formula & symmetry & case & functional & remark & result \\
\hline
amorphous In-Ga-O with In:Ga = 1:2 & - & In atom (with a share of the trapped electrons; neighbours O at 2.17, 2.29, 2.31 and 2.34 Å; nearest metal Ga at 2.60 Å; 3.25 Å from the defect) at interstitial H (charge -1; as a hydroxyl; nearest metals Ga at 2.4 Å, Ga at 2.5 Å, Ga at 2.6 Å, Ga at 2.6 Å and In at 2.8 Å) & DFT-r2SCAN & not checked against measurements; a learned potential made the glass; metals trap two of the electrons, and in HSE06 such forms are almost never as stable as charge +1; includes a lasting rearrangement of the glass; without the cell's charged background, about 0.2 eV higher per unit of positive charge; with the core hole its sign may differ & initial-state In 1s core-level binding energy shift relative to the In average in the defect-free film 0.25 eV; In 1s BE shift (initial state only, same atom, defective minus pristine) 0.20 eV \\
alpha-quartz SiO2 & P3221 & Mg on Si's site next to P on Si's site, in its lowest form at each charge & DFT-HSE06 & its two charges lie on unlike sites or axes; not checked against measurements & (1-/0) level relative to the valence band maximum 2.18 eV; pressure dependence of the (0/-1) level above E$_V$, d(E$_T$ − E$_V$)/dP 5 meV/GPa; d[E$_C$ − ε(0/-1)]/dP 100 meV/GPa \\
the reactant complex of the gas-phase protolysis Al(C2H5)F2 + HF → AlF3 + C2H6 & - & singlet & PBE0-D3(BJ)//ωB97X-D3(BJ) & not checked against measurements & relative enthalpy at 298 K (vs. separated reactants) -51.4 kJ/mol \\
Ir & No. 225 & [1$\bar{1}$2] step on the (110) surface, unreconstructed, one layer high, from the vicinal (7 5 -1) surface with terraces 6.6 Å wide, for the Ir atom with 8 neighbours within 3.25 Å & DFT-PBEsol & - & outward displacement from the bulk position normal to the vicinal surface -0.09 Å; average relative bond-length change Δd/d$_{bulk}$ -1.7 %; ε$_d$ − E$_F$ (occupied states only) -3.12 eV \\
near-surface N out-diffusion in tetragonal WSi$_2$(112) (Si-terminated) & - & the most weakly bound atom of an adsorbed layer of 9.7 N atoms/nm² (8 per cell), with the others left on the surface, from its most stable site 2.15 to 4.3 Å deep to that up to 2.15 Å deep & RPBE + harmonic transition-state theory on rescaled rev-vdW-DF2 geometries and vibrations & not checked against measurements; the layer reconstructs the surface, and other reconstructions may be lower & log₁₀ k (T = 200 °C, k in s⁻¹) 5.0; log₁₀ k (T = 300 °C, k in s⁻¹) 6.4; log₁₀ k (T = 400 °C, k in s⁻¹) 7.4 \\
corundum (Al$_2$O$_3$) & - & $\mathrm{Hf_{Al}}$–$\mathrm{O_{i}}$ complex, charge +2, C1 symmetry & HSE06 at r²SCAN's lattice & - & d(O–O) at the defect 1.336 Å \\
β-ZrF$_4$($\bar{1}$11) slab & - & ligand transfer F* + AlCl(CH3)2 → Cl* + AlF(CH3)2, which hands Cl to a top Zr atom (originally bonded to 6 F), 1.80 nm² cell & HSE06-D3(BJ)//r²SCAN+rVV10 & r2SCAN+rVV10 missed its lab check on barriers; a barrierless path may exist; a higher saddle may lie on the way; a lower path may exist & ΔE‡ relative to the adsorbed state 0.76 eV; ΔE$_{TS}$ (relative to the separated reactants) -0.57 eV; reverse barrier height referenced to the adsorbed products 0.77 eV; max_(i<j) (E$_j$ − E$_i$) along the reaction path, including desorption 1.39 eV \\
HfSiO$_4$ & No. 141 & $\mathrm{Ni_{Hf}}$ center, charge -2, spin 1, about C2v symmetry, nucleus: Ni with 6 O at 2.07 to 2.20 Å, part of the defect and with the most spin & r²SCAN on HSE06 geometries & transition-metal guests' couplings missed their lab check; much of the isotropic part may be the PAW potential's error; the orbital term is left out, and may be large & A$_{iso}$(⁶¹Ni) 61.4 MHz \\
amorphous In-Zn oxide (In:Zn = 1:1) & - & Zn atom (bonded to 4 O at 1.93 to 2.00 Å), defect-free, quenched sample 6 & LAK on r²SCAN geometries & such values missed their lab check; a learned potential made the glass & ⁶⁷Zn quadrupole coupling C_Q (eQV_zz/h) 21.2 MHz \\
gaseous Mo(NtBu)Br2 & - & name: dibromo(tert-butylimido)molybdenum & G0W0@ωB97X-D3(BJ)//ωB97X-D3(BJ) & not checked against measurements & electron binding energy of occupied level 19, numbered downward from the highest with degenerate levels taken together 16.3 eV; electron binding energy of occupied level 20, numbered downward from the highest with degenerate levels taken together 18.5 eV; electron binding energy of occupied level 21, numbered downward from the highest with degenerate levels taken together 23.0 eV; electron binding energy of occupied level 22, numbered downward from the highest with degenerate levels taken together 23.3 eV; electron binding energy of occupied level 23, numbered downward from the highest with degenerate levels taken together 23.6 eV; electron binding energy of occupied level 24, numbered downward from the highest with degenerate levels taken together 27.6 eV \\
NbN & No. 187 & $\mathrm{O_{i}}$ center, most stable site, O next to 3 Nb and 6 N & DFT-r2SCAN & - & minimum O-Nb distance 1.88 Å; minimum O-N distance 2.38 Å; distance from O to the nearest ideal Nb lattice site 1.72 Å \\
HfO$_2$ & No. 29 & $\mathrm{Si_{Hf}}$–$\mathrm{O_{i}}$ complex, charge -1, spin 1/2, about C1 symmetry, nucleus: Hf with 8 O at 2.12 to 2.44 Å, 2.26 Å from the atom with the most spin & PBEsol on HSE06 geometries & this charge is never the stable one; the electron may be partly the host's own & spin density integrated over the atom's Voronoi cell -0.007 electrons \\
a-In–Ga–Zn–O with cation ratio In:Ga:Zn = 5:1:6 & - & O atom (bonded to 2 In and 1 Zn; 3.95 Å from the defect) at interstitial H (charge -1; as H on metal; nearest metals Zn at 1.7 Å, In at 1.9 Å, Zn at 2.2 Å, Zn at 3.3 Å and Zn at 3.3 Å) & LAK on r²SCAN geometries & such values missed their lab check; a learned potential made the glass; usually not the lowest form at this charge & nuclear quadrupole coupling constant C_Q of ¹⁷O 2.93 MHz \\
amorphous In-Ga-Zn oxide (In:Ga:Zn = 4:1:1) & - & O atom (bonded to 3 In and 1 Zn at 2.07 to 2.48 Å), defect-free, quenched sample 6 & LAK on r²SCAN geometries & such values missed their lab check; a learned potential made the glass & nuclear quadrupole coupling constant C_Q of ¹⁷O -3.09 MHz \\
wurtzite GaN & P63mc & Ca on Ga's site next to Cd on Ga's site, charge +1, spin 3/2, about C1 symmetry, nucleus: Ca with 4 N at 2.19 to 2.26 Å, part of the defect, 2.26 Å from the atom with the most spin & DFT-HSE06 & a state with opposed spins is lower; the ground state is unsure; the isotropic part lacks core polarization & smallest-magnitude principal value of the ⁴³Ca hyperfine tensor -5.15 MHz; Ca-43 hyperfine principal value with the intermediate modulus -7.83 MHz; largest principal ⁴³Ca hyperfine interaction constant by absolute value -12.5 MHz \\
zinc blende GaP & - & $\mathrm{Sn_{P}}$ center, in its lowest form at each charge & DD-r²SCAN & not checked against measurements & triply degenerate eigenvalue of the elastic dipole tensor (q = -1, E$_F$ = E$_v$, > 0 for dilatation of the crystal) 8.7 eV \\
amorphous Ga-Zn-O with Ga:Zn = 2:1 & - & O atom (bonded to 3 Ga and 1 Zn; 2.96 Å from the defect) at an O vacancy with one H 2.0 Å away (charge -1; as H on metal; the missing O was bonded to 2 Ga and 2 Zn; the metals nearest to the vacant site are Ga at 1.5 Å, Zn at 1.6 Å, Ga at 2.0 Å, Zn at 2.7 Å and Zn at 2.8 Å) & LAK on r²SCAN geometries & such values missed their lab check; a learned potential made the glass; metals trap two of the electrons & nuclear quadrupole coupling constant C_Q of ¹⁷O -1.91 MHz \\
reaction CH3* → CH2* + H* on Si-terminated NbSi2(10-12) precovered with 7.8 CH3 per nm² & - & 1.53 nm² cell & harmonic transition-state theory on optB88-vdW//rev-vdW-DF2 & the same calculation in rev-vdW-DF2 missed its lab check on clean surfaces' barriers; the surface itself rearranges; the layer rearranges into a higher form than its reference, and a lower one may exist; may include a further rebuilding of the surface & lg(k$_{fwd}$/s⁻¹) at 200 °C 6.7; lg(k$_{fwd}$/s⁻¹) at 300 °C 7.8; lg(k$_{fwd}$/s⁻¹) at 400 °C 8.5 \\
surface reaction Mo(C$_6$H$_6$)$_2$_ads → Mo(C$_6$H$_6$)_ads + C$_6$H$_6$_ads on Mo(110) with an O precoverage of 11.4 × 10¹⁴ atoms/cm² & - & 1.75 nm² cell & r²SCAN+rVV10//rev-vdW-DF2 & the same calculation in rev-vdW-DF2 missed its lab check on clean surfaces' barriers; the layer has a lower arrangement that the search missed; the path may rise further; only an estimate, as no saddle converged & E$_{TS}$ relative to the gas-phase reactant -1.47 eV \\
an O vacancy with added S near the interface of amorphous Al2O3 on amorphous InGaZnO4 & - & 0.2 Å into the amorphous InGaZnO4 from interface 1 & DFT-HSE06 & one site in one model; the passivant doesn't stay bonded at the defect; its depth differs with its charge & net spin moment of the cell at charge +6 0.00 μB; shortest bond length of the S atom, to O, charge state +6 1.504 Å; partial charge of the sulfur atom from intrinsic atomic orbitals, charge state +6 1.72 e \\
zinc blende GaAs & - & $\mathrm{Be_{Ga}}$–$\mathrm{O_{As}}$ complex, charge 0, C3v symmetry, local vibrational mode: the 2nd highest of 3, 2-fold degenerate & RPBE at r²SCAN's lattice & - & harmonic vibrational frequency (64-site supercell, single k-point) 389 cm-1 \\
zinc blende InP & - & $\mathrm{Mg_{In}}$–$\mathrm{O_{P}}$ complex, charge 0, C3v symmetry, local vibrational mode: the 3rd highest of 4, shared by the defect's Mg and O, in a phonon gap & DFT-r2SCAN & its lab check passed, but had no case like this & harmonic wavenumber 214 cm-1; harmonic vibrational frequency (64-site supercell, single k-point) 216 cm-1; harmonic vibrational frequency with ¹⁸O substituted for ¹⁶O at the defect O atom 213 cm-1; harmonic mode frequency ω (defect Mg as ²⁶Mg instead of ²⁴Mg) 210 cm-1 \\
BP(1 0 0) slab & No. 216 & 18.1 Å slab, cut between atomic planes 1.13 Å apart, with P outermost on one side and B on the other, reconstructed in a cell of 3.21 × 6.41 Å, on the side cut with P outermost, for the P atom 2.30 Å below the outermost atom & DFT-r2SCAN & may depend on the slab's thickness & Bader charge -0.60 e; minimum P-B distance 1.937 Å \\
F-terminated Si(100)-(2×1) (one F per dimer atom) & - & one impact of a neutral 5 eV H atom, incident along the normal, aimed at a point 0.1 Å from the highest Si atom, on a line that passes 0.59 Å from F 1.5 Å above the top and 0.10 Å from Si at the top, slab at 0 K, at the moment of the greatest force on the projectile & DFT-r2SCAN & not checked against measurements; one trajectory, not a mean & E$_{pot}$ relative to the resting slab plus the isolated projectile 3.27 eV \\